Computed values

1. gas-phase reaction HN(CH3)2 + cyclo[OSiH2OSiH2OSiH2] → CH3N(CH3)SiH2OSiH2OSiH2OH, second reactant: a molecular model of a siloxane ring of three Si; surface modeled: silica: ωB97X-D3(BJ) Si Hirshfeld charge (reaction site, product) 0.45 e
2. gas-phase reaction NH3 + Si(O)(OSiH3)2 → Si(OH)(NH2)(OSiH3)2, second reactant: a molecular model of a silanone, which is an Si=O; surface modeled: silica: ωB97X-D3(BJ) Si Hirshfeld charge (reaction site, product) 0.57 e
3. gas-phase reaction HN(CH3)2 + cyclo[NHSiH2NHSiH2] → CH3N(CH3)SiH2NHSiH2NH2, second reactant: a molecular model of a silazane ring of two Si; surface modeled: silicon nitride: ωB97X-D3(BJ) Si Hirshfeld charge (reaction site, product) 0.39 e
4. gas-phase reaction H2O + cyclo[OSiH2OSiH2] → HOSiH2OSiH2OH, second reactant: a molecular model of a siloxane ring of two Si; surface modeled: silica: ωB97X-D3(BJ) Si Hirshfeld charge (reaction site, product) 0.47 e